DFT results

compound  symmetry  experimental value  method  remark  result
NaLiBa₂Sb₂  Pmn2₁, No. 31  -  DFT (r2SCAN)  -  formation energy -1.09 eV per atom
CsIr₂As₂  I4/mmm, No. 139  -  DFT (r2SCAN)  -  ρ_calc 9.19 g/cc; formation energy ΔEcp relative to the most competing phases -115 meV atom⁻¹; cohesion energy 4.70 eV per atom; DOS at the Fermi level 0.25 per eV per atom
InAlI₄  I4₁/a, No. 88  -  r2SCAN+rVV10  -  ρ_calc 4.46 g/cc; formation energy ΔEcp relative to the most competing phases 33 meV atom⁻¹; cohesion energy 2.70 eV per atom
Ra₃Pt₂  R3̄m, No. 166  -  anisotropic Eliashberg theory in PBEsol  -  superconducting transition temperature from anisotropic Eliashberg theory 0.0 K
K4CdBi2  R-3m  -  hybrid DFT (HSE06)  -  calculated minimum vertical gap between the valence and conduction bands 0.95 eV
Li₂BeSe₂  P4̄m2, No. 115  -  r2SCAN+rVV10  without LO-TO splitting  maximum zone-center phonon frequency (no LO-TO splitting) 565 1/cm
Ga₃SbTe₂  P3m1, No. 156  -  r2SCAN+rVV10 with independent particles and HSE06's gap, at long wavelengths  -  long-wavelength birefringence in the independent-particle approximation 0.184; static refractive index in the independent-particle approximation 3.27
LiMgPtSn  F4̄3m, No. 216  -  DFT (PBEsol)  -  logarithmic average phonon frequency ω_log 12.3 meV; electron–phonon coupling constant times mean square phonon energy 121 meV²
Nb₂NSe₂  R3̄m, No. 166  -  r2SCAN+rVV10  -  formation energy -1.08 eV per atom
Ba₂YVO₆  Amm2, No. 38  -  DD-r2SCANH with spin-orbit coupling  -  calculated band gap 4.79 eV
SrAuCd  Pnma  -  DFT (r2SCAN)  -  solar absorptivity of a planar surface 36 %; negative of the ratio of the real to the imaginary part of the permittivity at 300 nm 0.35; reflectance at 300 nm 38 %; light transmittance τv of a layer of thickness 10 nm under daylight illumination 32 %
HfPd5  Cmmm  -  DFT (r2SCAN)  -  ρ_calc 12.64 g/cc; formation energy ΔEcp relative to the most competing phases -16 meV atom⁻¹; cohesion energy 5.12 eV per atom; DOS at the Fermi level 0.29 per eV per atom
Sr3Ru(CN)4  Cm  -  r2SCAN+rVV10  -  formation energy -0.61 eV per atom
FeCr₂Se₄  C2/m, No. 12  -  DFT (r2SCAN)  -  V/N 19.4 Å3/atom
Cs₂PdCl₆  Fm3̄m, No. 225  -  r2SCAN+rVV10  -  formation energy -1.53 eV per atom
SiClF2  P-1  -  an independent-particle absorption spectrum (r2SCAN+rVV10, shifted to HSE06's gap)  -  birefringence value (Δn) at λ = 589 nm 0.206; index of refraction n for 589 nm light 1.70; calculated optical absorption edge minus bandgap 0.02 eV
SrCd₂Br₃Cl₃  P31m, No. 157  -  r2SCAN+D3  -  total magnetic moment per atom 0.00 μB per atom
Ti₄O₇  C2/m, No. 12  Ti4O7 (triclinic, P-1): density 4.32 g/cm³ (X-ray density), cohesive energy 6.5843 eV per atom (0 K)  r2SCAN+rVV10  -  ρ_calc 4.23 g/cc; formation energy ΔEcp relative to the most competing phases 12 meV atom⁻¹; cohesion energy 6.91 eV per atom; DOS at the Fermi level 0.21 per eV per atom
TeO2  C2/c  TeO2 (α (paratellurite), P41212): density 6 g/cm³ (single crystal)  DFT (PBEsol)  -  ρ_calc 5.52 g/cc
PtCuBe₃Zn  R3m, No. 160  -  DFT (r2SCAN)  -  formation energy -0.35 eV per atom
LuCd₂In  P4/mmm, No. 123  -  DFT (PBEsol)  -  total magnetic moment per atom 0.00 μB per atom
Li₅AlSe  P4/mmm, No. 123  -  DFT (r2SCAN)  -  V/N 17.6 Å3/atom
YGaS₂  R3m, No. 160  -  DFT (r2SCAN)  -  total magnetic moment per atom 0.00 μB per atom
Li₂ZnGeO₄  Pmn2₁, No. 31  -  DFT (r2SCAN)  -  formation energy -2.04 eV per atom